tetragonal CaCdF4 [I41/amd] by HSE06 -> calculated band gap 6.6 eV
rhombohedral K2FCl [R-3m] by HSE06 -> calculated band gap 6.3 eV
cubic Ti4BN3 [Pm-3m], in the Zr4BN3 lattice by HSE06 -> calculated band gap 0.0 eV
hexagonal AgCuNi2O4 [P-6m2] by optB88-vdW -> calculated band gap 0.0 eV